First-principles data

Ba5Nb2O9(O2) (C2/c), (110) surface, ending in half a plane of Ba4O2 over O, from the bulk band edges by r2SCAN => VBM depth below vacuum 3.83 eV
zircon-type ZrSiO$_4$, (1 0 0) facet, outermost layer O, subsurface ZrSiO$_2$, from the bulk band edges by r2SCAN => VBM depth below vacuum 8.15 eV
Ga$_2$Ge$_2$O$_7$ (C2/m, monoclinic), (0 1 0) facet, outermost layer Ga, subsurface 2 O, from the bulk band edges by HSE06 => VBM depth below vacuum 9.46 eV
VSiO$_3$ (C2/c, monoclinic), (1 1 0) facet, outermost layer O, subsurface V, from the bulk band edges by r2SCAN+U => VBM depth below vacuum 4.31 eV
Cs$_2$Li$_3$I$_5$ (C2/m, monoclinic), (0 0 1) facet, outermost layer half a plane of Li, subsurface I, from the bulk band edges by HSE06 => VBM depth below vacuum 6.75 eV
MgMoN2 (P63/mmc), (10-10) surface, ending in Mo (out of MoN2) over 2 N (out of MoN2) and 2 Mg, from the bulk band edges by r2SCAN => VBM depth below vacuum 3.02 eV
CaZrO$_3$ (R-3, rhombohedral), (10-14) facet, outermost layer O, subsurface 2 O, from the bulk band edges by HSE06 => VBM depth below vacuum 7.58 eV
NiMn$_4$O$_8$ (C2/m, monoclinic), (1 0 0) facet, outermost layer 2 O, subsurface Mn, from the bulk band edges by HSE06 => VBM depth below vacuum 7.34 eV